| Crystal | Case | Functional | Remark | Result |
|---|---|---|---|---|
| 3C-carborundum | B_Si-Al_Si associate, 3C polytype, charge -1, spin 1/2, about Cs symmetry, nucleus: C with 1 B at 1.69 Å, 2 Si at 1.89 Å and 1 Al at 2.12 Å, with the most spin | DD-PBE0 on HSE06 geometries | - | isotropic ¹³C hyperfine coupling constant 31.1 MHz; axial component b of the carbon-13 hyperfine tensor (A∥ = a + 2b) 35.5 MHz; spin density integrated over the atom's Voronoi cell 0.368 electrons |
| gaseous Sr(C5Me5) | name: (pentamethylcyclopentadienyl)strontium | G0W0@ωB97X-D3(BJ)//ωB97X-D3(BJ) | not checked against measurements | binding energy of occupied level 7, counted from the highest, with levels of like energy grouped 13.7 eV; binding energy of occupied level 8, counted from the highest, with levels of like energy grouped 14.3 eV; binding energy of occupied level 9, counted from the highest, with levels of like energy grouped 14.5 eV; binding energy of occupied level 10, counted from the highest, with levels of like energy grouped 14.8 eV; binding energy of occupied level 11, counted from the highest, with levels of like energy grouped 15.0 eV; binding energy of occupied level 12, counted from the highest, with levels of like energy grouped 16.5 eV |
| In-Ga-Zn oxide (amorphous, 5:1:6 metal atomic ratio) | Zn atom (bonded to 4 O at 1.91 to 2.01 Å) (the higher in coupling of 2 such), defect-free, quenched sample 7 | DFT-r2SCAN | such values missed their lab check; a learned potential made the glass | ⁶⁷Zn quadrupole coupling C_Q (eQV_zz/h) 21.0 MHz; electric-field-gradient (EFG) asymmetry η 0.66 |
| In-Ga-Zn oxide (amorphous, 3:1:1 metal atomic ratio) | In atom (bonded to 6 O at 2.15 to 2.27 Å), defect-free, quenched sample 5 | HSE06 on r²SCAN geometries | such values missed their lab check, which had only other elements; a learned potential made the glass | C_Q(¹¹⁵In) 214 MHz |
| a-In-Zn-O (cation ratio In:Zn = 1:2) | O atom (bonded to 1 In and 3 Zn; 3.66 Å from the defect) at interstitial H (charge +1; as a hydroxyl; nearest metals Zn at 2.2 Å, In at 2.5 Å, In at 2.7 Å, Zn at 2.8 Å and Zn at 2.9 Å) | DFT-r2SCAN | such values missed their lab check; a learned potential made the glass | nuclear quadrupole coupling constant C_Q of ¹⁷O -2.05 MHz; electric-field-gradient (EFG) asymmetry η 0.83 |
| gallium(III) nitride (GaN) | point defect K_Ga, charge 0, spin 1, about Cs symmetry, nucleus: K with 5 N at 2.35 to 3.05 Å, part of the defect, 2.35 Å from the atom with the most spin | DFT-HSE06 | the isotropic part lacks core polarization | isotropic ³⁹K hyperfine coupling a 15.3 MHz; anisotropic ³⁹K hyperfine constant b (A∥ = a + 2b) 2.81 MHz |
| fluorine-passivated Si(100)-2×1 surface with a single F on every dimer atom | surface Si atom (bonded to 3 Si, and to N of the adsorbate; 1.4 Å below the adsorbate-free surface's top heavy atom) beside reacted Sn(NMe2)4 (split into C6H18FN3Sn (with F from the slab, with no bond to the surface) and C2H6N (on Si)), coverage 0.85 per nm² | r²SCAN on r²SCAN+rVV10 geometries | other products may be lower | Bader charge on Si in the ground state 1.05 e; Si Bader charge (core-hole state, incl. hole charge) -0.20 e |
| R3m InGaZnO4 with Br substituted for 1.56% of the O atoms (7.7×10²⁰ cm⁻³) | crystal with Ga and Zn in separate layers, periodic array of neutral dopants, site beside 1 Ga and 3 Zn, at the undoped r2SCAN lattice, no spin-orbit coupling | DFT-r2SCAN | the same calculation in HSE06 missed its lab check | increase in the optical gap ΔEg,opt (undoped host, rigid bands, equal electron density) 1.005 eV; rigid-band electron optical effective mass of the undoped host at equal carrier density 0.391 m_e; unscreened intraband plasma energy ħω_p of the dopant-free host with the Fermi level rigidly shifted to the same electron density 1.64 eV |
| SiHCl3 on a single free h-BN sheet | coverage 0.74 per nm², intact | HSE06-D3//r²SCAN+rVV10 | not checked against measurements | adsorbate binding energy Eb (more negative = stronger binding) -0.43 eV |
| As2Se3 in non-crystalline form | reaction As-As + HF → As-F + H-As of one molecule with one As-As bond, lowest found in a search over such bonds | rev-vdW-DF2 on r²SCAN+rVV10 geometries | barely checked against measurements; a learned potential made the glass; probably about 0.2 eV too low, to judge by coupled cluster on molecules | reaction barrier measured from the free molecule and the empty glass 0.73 eV |
| bilayer of α-In2Se3-type Al2Se3 (fourfold side down) on α-In2Se3-type Al2Se3 (fourfold side up) in AcBbA BaAcB stacking | sites lettered from the bottom, anions in capitals | rev-vdW-DF2 | not checked against measurements | valence-band maximum (VBM) vs. vacuum above the slab -6.632 eV; conduction band edge Ec relative to the vacuum level on the upper side -5.122 eV |
| In-Ga-Zn oxide (amorphous, 1:4:1 metal atomic ratio) | Ga atom (neighbours O at 1.83, 1.85 and 1.86 Å; H at 1.57 Å; nearest metal Zn at 3.01 Å; 1.57 Å from the defect) at an O vacancy with one H 3.1 Å away (charge -1; as H on metal; the missing O was bonded to 3 Ga; the metals nearest to the vacant site are Ga at 1.6 Å, Ga at 2.3 Å, Ga at 2.6 Å, Ga at 3.0 Å and Zn at 3.2 Å) | DFT-r2SCAN | not checked against measurements; a learned potential made the glass; it may ionize in a larger cell; metals trap two of the electrons, and in HSE06 such forms are almost never as stable as charge +1; includes a lasting rearrangement of the glass; without the cell's charged background, about 0.2 eV higher per unit of positive charge; with the core hole its sign may differ | initial-state gallium 1s core-electron binding energy minus its mean value in the film without defects -0.19 eV; Ga 1s BE shift (initial state only, same atom, defective minus pristine) 0.01 eV |